Calculated properties

We ran r2SCAN on a-HfO₂ with a Ca₃Pt overlayer (remark: a learned potential made the glass) and found that its work function of the parted electrode is 2.78 eV.

We ran r2SCAN on a-Al₂O₃ with a PtTa overlayer (remark: a learned potential made the glass) and found that its work function of the parted electrode is 4.35 eV and its unrelaxed work of separation is 2.45 J/m².

We ran r2SCAN on a-ZrO₂ with an InPt overlayer (remark: a learned potential made the glass) and found that its work function of the parted electrode is 4.20 eV and its unrelaxed work of separation is 0.841 J/m².

We ran r2SCAN on a-Al₂O₃ with a BaZr overlayer (remark: a learned potential made the glass) and found that its work function of the parted electrode is 2.29 eV and its unrelaxed work of separation is 2.34 J/m².